Calculated properties

Calculations on InAlO3 [#161] with r2SCAN yield a computed band gap of 3.28 eV.
With LDA, we obtain for a slab cut parallel to the (110) plane of cesium chloride (thickness ≈ 8 Å, Rb substituted for the outermost Cs) a mean distance to the nearest neighbour of 3.332 Å, a height between the outermost atoms of 5.473 Å and a distance from a replaced site to the nearest atom of the rest of the film of 3.285 Å.